crystal; space group; system; measured; theory; theoretical Eg (direct) [eV]
cuprite Cu2O; -; -3% uniaxial strain along [111]; unstrained Cu2O (Pn-3m): band gap = 2.17 eV (0 K, direct); HSE06+D3(BJ); 2.077
SnSi4C5; P3m1, #156; +2% uniaxial strain along [0001]; -; GLLB-SC; 2.935